DFT results

PBEsol gives Hf0.5Zr0.5O2:Ce (Pca2₁, Ce on 6.25% of cation sites) (Hf15Zr15Ce2O64 SQS (one configuration), (111) film strained biaxially by +1%, collective polarization reversal with role reversal of polar and spacer layers) (remark: not checked against measurements; another path to the same state is lower) a switching barrier of 76.3 meV per formula unit.
r2SCAN gives polar orthorhombic (Pca21) ZrO2 with Gd on 6.25% of the cation sites and compensating vacancies on 1.56% of the O sites ((001) film at -2% biaxial strain, one quasi-random Zr30Gd2O63 cell, uniform polarization reversal through the tetragonal structure) (remark: not checked against measurements) a switching barrier of 30.4 meV per formula unit, an energy of the reversed state relative to the start, with the dopants left in place of 19.7 meV per formula unit and a spontaneous polarization (half the charge switched along c) of 51.4 μC/cm².
HSE06 on r2SCAN+rVV10 geometries gives Pca2_1 HfO2:(Al,Sc) with 6.25% Al and 6.25% Sc on the cation sublattice and 3.12% charge-compensating V_O on the O sublattice (stress-free, single Hf28Al2Sc2O62 special quasirandom structure, collective polarization reversal through the nonpolar tetragonal intermediate) (remark: not checked against measurements; the tetragonal structure is distorted) a switching barrier of 32.0 meV per formula unit.
HSE06 on r2SCAN+rVV10 geometries predicts that the noncentrosymmetric orthorhombic Pca2₁ polymorph of HfO2 (coherent (nucleation-free) switching through Pbcm, oxygen shifting across the cation planes, (011) film, +2% biaxial strain) (remark: not checked against measurements) has a switching barrier of 199.9 meV per formula unit.
r2SCAN predicts that polar orthorhombic (space group No. 29) ZrO2 with Ge on 3.12% of cation sites and uncompensated V_O on 3.12% of the O sublattice (stress-free, single Zr31GeO62 special quasirandom structure, collective polarization reversal through the nonpolar tetragonal intermediate) (remark: not checked against measurements) has a switching barrier of 32.2 meV per formula unit, an energy of the reversed state relative to the start, with the dopants left in place of 25.7 meV per formula unit and a spontaneous polarization (half the charge switched along c) of 45.1 μC/cm².
r2SCAN+rVV10 gives Mg,O-codoped wurtzite GaN with 4.17% of the cation sites occupied by Mg and 4.17% of the anion sites by O (cell relaxed to zero stress, single Ga46Mg2N46O2 SQS, lowest-energy polarization inversion path found with no imposed uniformity, 48 f.u.) (remark: not checked against measurements) a switching barrier of 113.8 meV per formula unit.
LDA predicts that Ca- and Ta-codoped o-ZrO2 (Pca2₁), Ca at 3.12% and Ta at 6.25% of the cation sublattice (cell relaxed to zero stress, single Zr29Ta2CaO64 SQS, lowest-energy polarization inversion path found with no imposed uniformity, 32 f.u.) (remark: not checked against measurements) has a switching barrier of 29.9 meV per formula unit.
PBEsol gives hexagonal wurtzite AlN ((0001)-oriented film at +2% biaxial strain, lowest unconstrained polarization-switching path found for 48 formula units) (remark: not checked against measurements) a switching barrier of 84.0 meV per formula unit.
PBEsol predicts that Pca2₁ HfO2 with 12.5% Bi on cation sites, compensated by vacancies on 3.12% of O sites (stress-free, single Hf28Bi4O62 special quasirandom structure, collective polarization reversal through the nonpolar tetragonal intermediate) (remark: not checked against measurements) has a switching barrier of 62.9 meV per formula unit, an energy of the reversed state relative to the start, with the dopants left in place of 30.1 meV per formula unit and a spontaneous polarization (half the charge switched along c) of 41.1 μC/cm².
r2SCAN gives (Mg, Ti)-codoped w-AlN with Mg on 25% and Ti on 25% of cation sites (unstressed, one Al24Mg12Ti12N48 SQS, uniform polarity inversion across the flat-layer hexagonal state) (remark: not checked against measurements; probably an upper bound) a switching barrier of 50.4 meV per formula unit.
HSE06 on r2SCAN+rVV10 geometries predicts that Al0.67Sc0.33N (wurtzite), La content 8.33% of cation sites ((0001) film biaxially strained by -1%, one Al28Sc16La4N48 SQS, P reversal in 48 f.u., lowest path found, path unconstrained) (remark: not checked against measurements) has a switching barrier of 56.7 meV per formula unit.
PBEsol predicts that (Zn, Zr)-codoped w-GaN with Zn on 25% and Zr on 25% of cation sites (cell relaxed to zero stress, single Ga24Zn12Zr12N48 SQS, lowest-energy polarization inversion path found with no imposed uniformity, 48 f.u.) (remark: not checked against measurements) has a switching barrier of 65.4 meV per formula unit.
LDA predicts that La- and Ta-codoped o-HfO2 (Pca2₁), La at 12.5% and Ta at 12.5% of the cation sublattice (zero external stress, single Hf24La4Ta4O64 SQS cell, concerted ferroelectric switching by O migration across the cation layers via Pbcm) (remark: not checked against measurements; the polar phase is strongly distorted) has a switching barrier of 126.0 meV per formula unit, an energy of the reversed state relative to the start, with the dopants left in place of 4.4 meV per formula unit and a spontaneous polarization (half the charge switched along c) of 68.6 μC/cm².
r2SCAN gives polar orthorhombic (space group No. 29) HfO2 with Sn on 6.25% of cation sites and uncompensated V_O on 3.12% of the O sublattice (stress-free, single Hf30Sn2O62 special quasirandom structure, collective polarization reversal through the nonpolar tetragonal intermediate) (remark: not checked against measurements; the tetragonal structure is distorted) a switching barrier of 76.7 meV per formula unit, an energy of the reversed state relative to the start, with the dopants left in place of 57.8 meV per formula unit and a spontaneous polarization (half the charge switched along c) of 43.5 μC/cm².
HSE06 on r2SCAN+rVV10 geometries predicts that polar orthorhombic (Pca21) HfO2 with La on 3.12% of the cation sites, Al on 3.12% of the cation sites and compensating vacancies on 1.56% of the O sites (stress-free, one quasi-random Hf30LaAlO63 cell, uniform polarization reversal with the polar and spacer layers swapping roles) (remark: not checked against measurements; may be too low, as this method's own top may lie elsewhere; another path to the same state is lower) has a switching barrier of 39.2 meV per formula unit.
r2SCAN predicts that wurtzite AlN with Ca on 8.33% of the cation sites and Si on 8.33% of the cation sites ((0001) film at +1% biaxial strain, one quasi-random Al40Ca4Si4N48 cell, lowest unconstrained path found for polarization reversal in 48 formula units) (remark: not checked against measurements) has a switching barrier of 74.7 meV per formula unit.